Computed values

r2SCAN with spin–orbit coupling gives MgZrCoNi [F-43m] a cobalt orbital moment m_orb for S ∥ c of 0.050 Bohr magnetons, a nickel orbital moment m_orb for S ∥ c of 0.026 Bohr magnetons, a cobalt orbital moment m_orb for S ∥ a of 0.050 Bohr magnetons and a nickel orbital moment m_orb for S ∥ a of 0.012 Bohr magnetons.